Computed values

crystal & space group & system & theory & remark & result \\
\hline
e + FeH₂(CO) → H + FeH(CO)+ + 2e (dissociative ionization, gas phase) & - & - & PBE0-D3(BJ)//ωB97X-D3(BJ) & not checked against measurements; a ground state's spin is unsure & thermochemical threshold at 0 K 9.57 eV \\
amorphous SiO₂ with a surface OH density of 4.1 nm⁻² & - & etch step (*O)Si(OH)3 + HF(g) → *OH + SiF(OH)3(g) (HF breaking the last Si-O back bond; once the site has reacted with 2 H2O), four-coordinate Si site, Si-O = 1.61/1.61/1.63/1.65 Å in the initial state, 1.63 Å bond dissociates, 1.45 nm² periodic cell & transition-state theory on rev-vdW-DF2//r2SCAN+rVV10 & r2SCAN+rVV10 missed its lab check on barriers; one patch of a glass that a learned potential made; one site of one small amorphous model; the surface is metastable, as it has a lower form & log10(r/s⁻¹) for barrier crossing per vacant site from the gas at 1 Torr and 250 °C -6.3; log10(r/s⁻¹) for barrier crossing per vacant site from the gas at 1 Torr and 600 °C -2.9; log10 of the forward rate constant (s⁻¹) at 25 °C, starting from the adsorbed reactant -13.4; log10 of the forward rate constant (s⁻¹) at 250 °C, starting from the adsorbed reactant -2.6; log10 of the forward rate constant (s⁻¹) at 600 °C, starting from the adsorbed reactant 3.1 \\
amorphous InGaZnO₄ with a low mass density of 4.75 g cm⁻³ & - & Ga atom (neighbours O at 1.83, 1.85 and 1.92 Å; H at 1.61 Å; nearest metal In at 2.90 Å; 1.61 Å from the defect) at interstitial H (charge -1; as H on metal; nearest metals Ga at 1.6 Å, In at 2.2 Å, Zn at 3.5 Å, Zn at 3.8 Å and In at 4.0 Å) & r2SCAN & such values missed their lab check; a learned potential made the glass; usually not the lowest form at this charge & ⁷¹Ga C_Q 13.7 MHz; asymmetry ηQ of the quadrupole coupling tensor 0.74 \\
substrate-free ZrO₂ film 8 cation layers thick, cut parallel to the (110) plane of the monoclinic P21/c crystal & - & 5 H₂O(ads) per side per cell, cell area 39 Å² & one-shot HSE06 on r2SCAN+rVV10 orbitals and geometries & this method missed its lab check; some molecules are loosely bound and turn easily; sensitive to the arrangement of H; the k-mesh can miss a band edge & depth of the bulk valence band maximum below the average of the two surface vacuum levels 7.49 eV \\
4H-SiC(0001), with one H on each top Si atom, after adsorbing 3.1 HCl per nm² & - & surface unit cell of 0.98 nm² & r2SCAN+rVV10 & a rebuilt layer, which a real surface needn't reach; on the hexagonally stacked one of this polytype's two terraces & Q_Bader (mean) of added Cl bound to 1 Si -0.78 e; average Cl–Si bond length of added Cl bonded to 1 Si 2.066 Å \\
amorphous 1:1:2 indium-gallium-zinc oxide & - & O atom (bonded to 1 In, 1 Ga and 2 Zn at 1.87 to 2.60 Å), quenched sample no. 2, free of defects & LAK on r2SCAN geometries & such values missed their lab check; a learned potential made the glass & ¹⁷O quadrupolar coupling constant C_Q 2.36 MHz \\
monoclinic (P21/c) ZrO2 with Pb on 6.25% of the cation sites and compensating vacancies on 3.12% of the O sites & - & stress-free, one quasi-random Zr30Pb2O62 cell & LDA & not checked against measurements & relative energy with respect to the ferroelectric Pca2_1 phase -5.6 meV per formula unit \\
the gas-phase dissociation SeI → Se + I & - & - & B2GP-PLYP-D3(BJ)//ωB97X-D3(BJ) & not checked against measurements & BDE(0 K) 1.93 eV \\
amorphous Al₂O₃ with 7.2 OH/nm² & - & reaction O-H* + Hf(OiPr)4 → O-Hf(OiPr)3* + iPrOH (Hf(OiPr)4 = tetraisopropoxohafnium), surface cell area 2.22 nm², p = 10 Pa & transition-state theory on ωB97M-V//r2SCAN+rVV10 & r2SCAN+rVV10 missed its lab check on sticking probabilities; a higher saddle may lie on the way; an upper limit; no saddle was found; one patch of a glass that a learned potential made; the slab has a lower form & log10 of the reaction probability per surface collision at 250 °C 0.0 \\
wurtzite AlN with B on 4.17% of the cation sites and Lu on 4.17% of the cation sites & - & stress-free, one quasi-random Al44B2Lu2N48 cell & PBEsol & - & ε⊥(0) relative to c at fixed strain 8.77; ε∥(0) for E ∥ c at fixed strain 10.21 \\
Si(100)-(2×1), with one NH2 and one H on each dimer, and every NH2 on the same side of the row & - & band of the Hf-N stretch of NH bonded to Hf and Si (mixed with the skeletal bend at Si bonded to N and three Si; one mode per cell) at the reacting site after the step N-H* + HfCl4 → N-HfCl3* + HCl, 1.2 nm² cell & rev-vdW-DF2 & not checked against measurements; the product may have lower forms & out-of-plane IR intensity per cell 0.1 km/mol \\
bond scission of adsorbed CF₂ that gives CF* and F* on rhodium (211) & - & - & RPBE//rev-vdW-DF2 & not checked against measurements & reaction energy with each species adsorbed separately -0.76 eV \\
CaF₂ (111) surface & - & reaction Ca* + F* + CH3COOH(g) → Ca(CH3COO)* + HF(g) at a top Ca atom (originally bonded to 7 F), surface unit cell of 1.52 nm² & ωB97M-V//r2SCAN+rVV10 & not checked against measurements & reaction energy for uptake of the ligand 0.12 eV \\
intermediate on the gas-phase potential energy surface for IrCl(CO)₃ + SiH₄ → Ir(SiH₃)(CO)₃ + HCl & - & singlet, Ir–Cl not yet broken, Ir–Si already formed, no other reacting bond present & ωB97X-D3(BJ) & - & H-Cl internuclear distance for the bond formed in going from reactants to products 2.80 Å; Mayer bond order for the hydrogen–chlorine bond established in the course of the reaction 0.03 \\
OH-terminated a-MoO₃ (4.1 OH/nm²) as a model for molybdenum native oxide & - & reaction O-H* + MoF6 → O-MoF5* + HF, 1.46 nm² surface unit cell & HSE06-D3(BJ)//r2SCAN+rVV10 & r2SCAN+rVV10 missed its lab check on barriers; a higher saddle may lie on the way; an unconfirmed saddle; one patch of a glass that a learned potential made & activation barrier relative to the adsorbed state 0.81 eV; ETS relative to the separated reactants 0.78 eV \\
gas-phase dissociative electron attachment e⁻ + Cu(OH)(Me-amd) → Cu(OH)⁻ + Me-amd & - & Me-amd: N,N'-dimethylacetamidinato & B2GP-PLYP-D3(BJ)//ωB97X-D3(BJ) & not checked against measurements & thermochemical threshold at 0 K 1.29 eV \\
the reaction CH3OH* → CH2OH* + H* on Ru(0001) precovered with 1.3 PhEt per nm² & - & 1.59 nm² cell, PhEt: ethylbenzene & r2SCAN+rVV10//rev-vdW-DF2 & not checked against measurements & reaction energy with each species adsorbed separately -0.39 eV \\
tetragonal HfSb₂ & No. 129 & at the r2SCAN equilibrium geometry & LAK + Boltzmann transport with a constant mean free path & the same calculation in r2SCAN missed its lab check; may not be converged; so anisotropic that a polycrystal's value can lie far from the mean & ordinary Hall coefficient R0 at 295 K in a weak field parallel to a (negative for electron-like carriers) 4.59 ×10⁻¹⁰ m³/C; ordinary weak-field Hall coefficient at 295 K with the field along the c axis (negative for electron-like carriers) 2.55 ×10⁻¹⁰ m³/C; ordinary Hall coefficient R0 in the weak-field limit at 295 K, averaged over directions (negative for electron-like carriers) 3.91 ×10⁻¹⁰ m³/C \\
aqueous-phase reaction of F⁻/NH₄⁺ with the low-k OSG model cluster SiF₃–CH₃ that breaks the Si–C bond & - & associative route in 1 M pre-associated etchant with 3 extra explicit solvent waters & ωB97M-V/SMD//B3LYP-D4 & this method missed its lab check & Gibbs free energy change from the separated reactants to the product complex at 25 °C -104.4 kJ mol⁻¹ \\
the gas-phase oxidative addition CoCp(CO) + SiH2Cl2 → Co(SiH2Cl)CpCl(CO) & - & - & ωB97M-V//ωB97X-D3(BJ) & this method missed its lab check on transition metals' reaction enthalpies & enthalpy of reaction at 298 K -35.0 kJ mol⁻¹; reaction Gibbs energy ΔrG at 100 °C and 1 bar 37.6 kJ mol⁻¹; reaction Gibbs energy ΔrG at 200 °C and 1 bar 57.4 kJ mol⁻¹; reaction Gibbs energy ΔrG at 300 °C and 1 bar 77.1 kJ mol⁻¹; reaction Gibbs energy ΔrG at 400 °C and 1 bar 96.7 kJ mol⁻¹ \\
e + GeCl₂(NH₂) → Cl + GeCl(NH₂)+ + 2e (dissociative ionization, gas phase) & - & - & r2SCAN-D4//ωB97X-D3(BJ) & not checked against measurements & thermochemical threshold at 0 K 11.53 eV \\
aqueous oxidation of the Si-Si bond of Si(SiH3)2(OH)-SiH3 (a cluster model of silicon) by peracetic acid with HF & - & 3 further explicit waters, etchant at 1 mol/L, its parts already together, an alternative to the lowest path found, one-step oxidation & ωB97M-V/SMD//B3LYP-D4 & this method missed its lab check & maximum Gibbs energy rise from the reactants or any minimum to a later transition state at 25 °C 94.2 kJ mol⁻¹ \\
amorphous 5:1:6 indium-gallium-zinc oxide & - & In atom (bonded to 4 O at 2.03 to 2.08 Å), quenched sample no. 1, free of defects & LAK on r2SCAN geometries & such values missed their lab check, which had only other elements; a learned potential made the glass & ¹¹⁵In C_Q 288 MHz \\
H interstitial in an amorphous In-Ga mixed oxide (In:Ga = 2:1 by moles of metal) & - & simulation cell of 180 atoms, sample ID 5 & HISS + transition-state theory with r2SCAN prefactors & a learned potential made the glass; the activation energy is too high, to judge by measurements; the highest saddle's energy is only estimated & activation energy for defect diffusion (charge +1, 100–400 °C) 1.30 eV; log10 of the diffusion prefactor in cm²/s (charge +1, 100 to 400 °C) -0.7 \\